Relaxed structures from a DFT study of the aqueous oxidation of the Si-H bond of Si(SiH3)3-H (a cluster model of silicon) by peracetic acid with HF; 3 further explicit waters, its parts already together, one-step oxidation

They can include metastable forms and fragments. Learned potentials proposed many of the starting structures.

The products' complex (2 C, 1 F, 21 H, 6 O and 4 Si atoms, singlet), relaxed in B3LYP-D4 in a continuum of water:
34
pbc="F F F"
Si -1.465 -1.359 2.791
Si 0.444 -0.268 1.949
Si 2.39 -1.44 2.563
Si 0.529 1.957 2.691
H -0.915 0.659 -0.415
O 0.351 -0.191 0.26
O -1.591 0.326 -2.676
C -2.18 1.021 -1.851
C -3.464 1.741 -2.134
O -1.736 1.2 -0.619
F 1.706 -2.057 -3.284
O 2.227 1.274 -1.152
O 1.06 0.228 -3.33
O 0.474 -2.535 -0.92
H -1.563 -2.733 2.232
H -1.379 -1.451 4.273
H -2.699 -0.613 2.429
H 2.479 -1.524 4.044
H 3.603 -0.753 2.045
H 2.356 -2.82 2.007
H 0.632 1.971 4.173
H 1.712 2.653 2.118
H -0.698 2.692 2.286
H 0.403 -1.076 -0.221
H -3.763 1.6 -3.179
H -4.25 1.359 -1.463
H -3.34 2.813 -1.916
H 1.427 -1.03 -3.321
H 1.59 0.811 -0.561
H 2.056 2.219 -1.018
H 1.542 0.687 -2.586
H 0.108 0.256 -3.065
H 0.987 -3.156 -0.379
H 0.964 -2.462 -1.771
